r²SCAN gives Ta$_{4}$VRu$_{3}$ (space group Pmmm) an elastic constant (C44) of 143 GPa, an elastic constant (C55) of 89.3 GPa and an elastic constant (C66) of 86.4 GPa.
r²SCAN predicts that La$_{2}$PtSn$_{2}$ (space group C2/m) has an elastic constant (C44) of 43.5 GPa, an elastic constant (C55) of 26.2 GPa, an elastic constant (C66) of 34.9 GPa, an elastic constant (C15) of -3.6 GPa, an elastic constant (C25) of 8.5 GPa and an elastic constant (C35) of 3.3 GPa.
r²SCAN gives SrNiOS (space group P4/nmm) an elastic constant (C11) of 142 GPa, an elastic constant (C12) of 129 GPa, an elastic constant (C13) of 17.6 GPa, an elastic constant (C33) of 125 GPa, an elastic constant (C44) of 10.7 GPa and an elastic constant (C66) of 99.9 GPa.
r²SCAN gives TiCoPtCu (space group Pmmm) an elastic constant (C44) of 123 GPa, an elastic constant (C55) of 112 GPa and an elastic constant (C66) of 137 GPa.
r²SCAN gives SrAg$_{2}$SiS$_{4}$ (space group I222) an elastic constant (C11) of 110 GPa, an elastic constant (C12) of 48.7 GPa, an elastic constant (C13) of 41.2 GPa, an elastic constant (C22) of 62.6 GPa, an elastic constant (C23) of 35.2 GPa and an elastic constant (C33) of 62.3 GPa.
r²SCAN gives Y$_{3}$IrAg (space group Fmmm) an elastic constant (C11) of 150 GPa, an elastic constant (C12) of 45.4 GPa, an elastic constant (C13) of 46.8 GPa, an elastic constant (C22) of 93.7 GPa, an elastic constant (C23) of 58.7 GPa and an elastic constant (C33) of 109 GPa.
r²SCAN predicts that SrBi$_{7}$Ti$_{6}$O$_{24}$ (space group P1) has an elastic constant (C11) of 219 GPa, an elastic constant (C12) of 29.6 GPa, an elastic constant (C13) of 68.2 GPa, an elastic constant (C22) of 178 GPa, an elastic constant (C23) of 55.3 GPa and an elastic constant (C33) of 110 GPa.
r2SCAN+U gives nickel titanate (space group P1) an elastic constant (C44) of 89.3 GPa, an elastic constant (C55) of 90.7 GPa, an elastic constant (C66) of 94.0 GPa, an elastic constant (C14) of 12.8 GPa, an elastic constant (C15) of 0.7 GPa and an elastic constant (C16) of 1.5 GPa.